Simulation summary

[LDA] Cr4RhPt in F-43m: average volume per atom = 11.9 A^3/atom
[HISS] NbRu4Al3 in Cmmm, +0.8% biaxial strain in the (100) plane: average volume per atom = 13.8 A^3/atom